RbCaF3 (space group Pm-3m) was studied in optB86b-vdW, where its C33 equals 116 GPa, its C44 equals 20.9 GPa and its C66 equals 20.9 GPa.
In experiments on Bi4Ge3O12 (I-43d), the C44 is 43.6 GPa (single crystal, 298 K). eulytine-type bismuth orthogermanate was studied in PBE0, where its C33 equals 109 GPa, its C44 equals 43.4 GPa and its C66 equals 43.4 GPa.